At the RPBE level, the (22-47)[1-100] symmetric tilt grain boundary in hcp Ru (remark: the same calculation in r2SCAN missed its lab check) shows a grain boundary energy of 1.931 J/m2.

According to r2SCAN, the [001] symmetric tilt Σ13(320) boundary of fcc Rh (remark: this method missed its lab check) has a grain boundary energy of 1.545 J/m2 and an area-normalised excess volume of 0.32 Å.

At the RPBE level, the Σ93 (825)[11-2] symmetric tilt grain boundary in fcc Al (remark: the same calculation in r2SCAN missed its lab check) shows a grain boundary energy of 0.465 J/m2.

According to PBEsol, the Σ3 (110)/(114)[1-10] asymmetric tilt grain boundary in rock-salt ZrN (remark: not checked against measurements) has a grain boundary energy of 1.586 J/m2.

According to RPBE, the Σ59 (553)[1-10] symmetric tilt grain boundary in rock-salt TaC (remark: not checked against measurements) has a grain boundary energy of 2.014 J/m2.

According to PBEsol, the Σ51 (117)[1-10] symmetric tilt grain boundary in fcc Ag (remark: the same calculation in r2SCAN missed its lab check) has a grain boundary energy of 0.531 J/m2.

At the RPBE level, the Σ9 (221)[1-10] symmetric tilt grain boundary in bcc Ta (remark: the same calculation in r2SCAN missed its lab check; may depend on the cell's size) shows a grain boundary energy of 1.226 J/m2.

At the r2SCAN level, the asymmetric 48.2° grain boundary (5 -7 1)/(-1 -1 1) (Σ15) in CsCl-type NiAl (remark: not checked against measurements) shows a grain boundary energy of 1.3 J/m2.

At the r2SCAN level, the (011) twin boundary in C54 TiSi2 (with a the shortest axis and c the longest) (remark: not checked against measurements) shows a grain boundary energy of 0.273 J/m2 and an area-normalised excess volume of 0.12 Å.

According to r2SCAN, the Σ53 (6-41)[11-2] symmetric tilt grain boundary in diamond-cubic Si (remark: not checked against measurements; may depend on the cell's size) has a grain boundary energy of 0.552 J/m2 and an excess volume normalized by grain boundary area of 0.06 Å.

According to r2SCAN, the (431) twin boundary in MoSi2 with the C11b structure (remark: not checked against measurements) has a grain boundary energy of 1.594 J/m2 and an area-normalised excess volume of 0.20 Å.

At the RPBE level, the (111)[1-10] symmetric tilt grain boundary in θ-CuAl2 (remark: not checked against measurements; a lower structure may exist; sensitive to the k-points) shows a grain boundary energy of 0.387 J/m2.

According to PBEsol, the Σ25 (534)[11-2] symmetric tilt grain boundary in fcc Cu (remark: the same calculation in r2SCAN missed its lab check) has a grain boundary energy of 0.924 J/m2.

According to PBEsol, the Σ19 (532)[-111] symmetric tilt grain boundary in diamond-cubic Ge (remark: not checked against measurements; a lower structure may exist; may depend on the cell's size) has a grain boundary energy of 0.629 J/m2.

According to PBEsol, the (21-34) TB in h.c.p. Zr (remark: the same calculation in r2SCAN missed its lab check; may depend on the cell's size; the boundary is a wide layer) has a grain boundary energy of 0.594 J/m2.

At the PBEsol level, the Σ59 (3 3 10)[1-10] symmetric tilt grain boundary in bcc Mo (remark: the same calculation in r2SCAN missed its lab check) shows a grain boundary energy of 2.151 J/m2.

At the PBEsol level, the asymmetric 52.2° grain boundary (3 -4 0)/(2 -11 10) (Σ75) in CsCl-type IrAl (remark: not checked against measurements) shows a grain boundary energy of 1.54 J/m2.

At the r2SCAN level, the Σ19 (532)[-111] symmetric tilt grain boundary in fcc Ir (remark: this method missed its lab check) shows a grain boundary energy of 1.565 J/m2 and an area-normalised excess volume of 0.29 Å.

According to r2SCAN, the Σ7 (111) twist grain boundary in fcc Au (remark: this method missed its lab check; sensitive to the k-points) has a grain boundary energy of 0.157 J/m2 and an excess volume normalized by grain boundary area of 0.18 Å.

According to r2SCAN, the Σ67 (776)[1-10] symmetric tilt grain boundary in bcc W (remark: this method missed its lab check) has a grain boundary energy of 2.722 J/m2 and an area-normalised excess volume of 0.33 Å.

At the RPBE level, the (323) twin boundary in C11b WSi2 (remark: not checked against measurements) shows a grain boundary energy of 1.453 J/m2.

At the HSE06 level, the (-131) twin boundary in monoclinic HfO2 (remark: not checked against measurements) shows a grain boundary energy of 1.338 J/m2.

According to r2SCAN, the Σ11 (554)/(-1-18)[1-10] asymmetric tilt grain boundary in bcc Nb (remark: this method missed its lab check) has a grain boundary energy of 1.238 J/m2 and an area-normalised excess volume of 0.11 Å.

According to r2SCAN, the (112)[1-10] symmetrical tilt grain boundary in TiO2 with the rutile structure (remark: not checked against measurements; may depend on the cell's size) has a grain boundary energy of 0.816 J/m2 and an excess volume normalized by grain boundary area of 0.18 Å.

At the RPBE level, the (21-33) TB in h.c.p. Os (remark: the same calculation in r2SCAN missed its lab check) shows a grain boundary energy of 2.206 J/m2.

According to RPBE, CsCl-type RuAl with a Σ3 (22-1)/(001)[1-10] asymmetric tilt grain boundary (remark: not checked against measurements) has a grain boundary energy of 1.156 J/m2.

At the RPBE level, the (11-21) twin boundary in WC-type WC (remark: not checked against measurements) shows a grain boundary energy of 2.520 J/m2.

At the PBEsol level, the Σ17 (334)/[1-10] symmetric tilt GB in B1-MgO (remark: not checked against measurements) shows a grain boundary energy of 2.158 J/m2.